Simulation summary

YIn2AlO6 (R3), neutral O vacancy (site 2 of 2), 40-atom cell, from the pure elements; MACE-MPA-0 (machine-learned potential); formation energy 4.7 eV
VNbC2 (R-3m), neutral O interstitial, 28-atom cell, from the pure elements; revTPSS (remark: doubtful: it includes the strain energy of another functional's geometry); formation energy 2.4 eV
triclinic Ge7Si5 (P1), neutral germanium-site vacancy (V_Ge) (next to 2 Ge and 2 Si), supercell of 36 atoms, under germanium-rich conditions; DFT (LDA) (remark: doubtful: it includes the strain energy of another functional's geometry); formation energy 3.2 eV
Sn3GeO8 (C2/m), neutral Ge-on-Sn antisite (site 1 of 2), 36-atom cell, from the pure elements; PBE+D3(BJ) (remark: doubtful: it includes the strain energy of another functional's geometry); formation energy 0.4 eV
LiAlSn2O6 (R3), neutral Sn vacancy (site 1 of 2), 40-atom cell, from the pure elements; DFT-PBEsol; formation energy 10.0 eV
trigonal MoSSe (P3m1), neutral selenium-site vacancy (V_Se) (site 4 of 4), 36-atom cell, chemical potentials of the pure elements; optB88-vdW (remark: doubtful: it includes the strain energy of another functional's geometry); formation energy 2.2 eV
cuprite (Cu2O), neutral copper-site vacancy (V_Cu), supercell of 24 atoms, under copper-rich conditions; DFT (r2SCAN) (remark: doubtful: it includes the strain energy of another functional's geometry); formation energy 0.5 eV
monoclinic ordered Mg0.5Zn0.5O (Cm), neutral lithium interstitial (Li_i), 36-atom cell, chemical potentials of the pure elements; DFT-PBEsol (remark: doubtful: it includes the strain energy of another functional's geometry); formation energy 0.3 eV
CuPt-ordered InGaSb2 (R3m), neutral Ga-on-Sb antisite (next to 1 Ga and 3 In), 28-atom cell, from the pure elements; PET-OMat-S (machine-learned potential); formation energy 1.0 eV
Sn2Si3C2Ge3 (P1), neutral Si vacancy (site 2 of 3), 30-atom cell, from the pure elements; DFT-PBE; formation energy 2.5 eV
hexagonal ordered GaTe0.5Se0.5 (P63mc), neutral tellurium-on-selenium antisite defect (Te_Se), 72-atom cell, chemical potentials of the pure elements; PET-OMat-S (machine-learned potential) (remark: doubtful: it includes the strain energy of another functional's geometry); formation energy 0.5 eV
tetragonal ordered Si0.5Ge0.25Sn0.25 (P-4m2), neutral tin interstitial (Sn_i), biaxially strained by +2% in the (001) plane, supercell of 32 atoms, pure-element chemical potentials; DFT-PBEsol; formation energy 2.7 eV